DFT results

Q: What does DFT (PBEsol) give for Mn2NiAl3(101) (P4/mmm) (8.0 Å slab)?
A: The density of states within about 0.2 eV of the Fermi energy is 0.657 states/eV per atom, the spin polarization around the Fermi energy is -19.28 % and the largest atomic spin magnetic moment is 3.367 μ_B.

Task: estimate the DFT-LDA result for an atomically thin sheet of 1T-TiS2 (2-layer).
Answer: density of states within about 0.2 eV of the Fermi energy 0.166 states/eV per atom

Q: What does r2SCAN+D3(BJ)+SOC give for SrCu3Ge2(100) (C2/m) (21.3 Å slab)?
A: The density of states within about 0.2 eV of the Fermi energy is 0.443 states/eV per atom.

Task: estimate the DFT (PBEsol) result for the (11-20) surface of Ti3TaIn2C2 (P3m1) (6.2 Å film).
Answer: density of states within about 0.2 eV of the Fermi energy 0.704 states/eV per atom

Q: What does HSE12s give for ScTi4Rh5 (P4/mmm)?
A: The density of states within about 0.2 eV of the Fermi energy is 0.697 states/eV per atom.

Task: estimate the DFT (PBEsol) result for ZrPt2Si2(100) (P4/nmm) (3.9 Å slab) (remark: doubtful).
Answer: density of states within about 0.2 eV of the Fermi energy 0.698 states/eV per atom

Q: What does DFT (r2SCAN) give for Sc2ZnGa(110) (Fm-3m) (4.7 Å slab) (remark: doubtful)?
A: The density of states within about 0.2 eV of the Fermi energy is 1.039 states/eV per atom.

Task: estimate the WC+SOC result for the (111) surface of RhIn2 (Fm-3m) (3.6 Å film) (remark: doubtful).
Answer: density of states within about 0.2 eV of the Fermi energy 0.639 states/eV per atom

Q: What does TM give for CrPd2Au6(001) (C2/m) (12.1 Å slab) (remark: not the ground state)?
A: The density of states within about 0.2 eV of the Fermi energy is 0.511 states/eV per atom, the spin polarization around the Fermi energy is 35.67 % and the largest atomic spin magnetic moment is 3.487 μ_B.

Task: estimate the DFT (PBEsol) result for Zr2GaC (R-3m).
Answer: density of states within about 0.2 eV of the Fermi energy 0.353 states/eV per atom and average band velocity magnitude at E_F 4.941 10⁵ m/s

Task: estimate the DFT (r2SCAN) result for MoFe4(101) (I4/m) (7.9 Å slab) (remark: doubtful).
Answer: density of states within about 0.2 eV of the Fermi energy 0.631 states/eV per atom, spin polarization around the Fermi energy 1.62 % and largest atomic spin magnetic moment 2.975 μ_B

Task: estimate the DFT (r2SCAN) result for BaMgAu2(10-10) (R-3m) (8.1 Å slab).
Answer: density of states within about 0.2 eV of the Fermi energy 0.473 states/eV per atom

Task: estimate the MGGAC result for Au2GaSn2(010) (Cmc21) (6.5 Å slab).
Answer: density of states within about 0.2 eV of the Fermi energy 0.219 states/eV per atom

Q: What does DFT (r2SCAN) give for Co8Si(110) (I4/mmm) (20.8 Å slab)?
A: The density of states within about 0.2 eV of the Fermi energy is 0.653 states/eV per atom, the spin polarization around the Fermi energy is -53.37 % and the largest atomic spin magnetic moment is 1.929 μ_B.

Task: estimate the SOGGA result for YTiIr2Al(100) (I-4m2) (8.0 Å slab).
Answer: density of states within about 0.2 eV of the Fermi energy 0.830 states/eV per atom

Task: estimate the DFT (r2SCAN) result for a film with its surfaces parallel to the (0001) planes of Mn2Ga2Sn (thickness ≈ 15 Å, indices referred to the ordered cell).
Answer: density of states within about 0.2 eV of the Fermi energy 0.623 states/eV per atom, spin polarization around the Fermi energy -38.60 % and largest atomic spin magnetic moment 3.528 μ_B